Simulation summary

## SrMg2Cu9 in No. 194
DFT (r2SCAN) results
L*: 87
a* value: 3
CIE 1976 b* coordinate: 7
CIELAB chroma C*: 8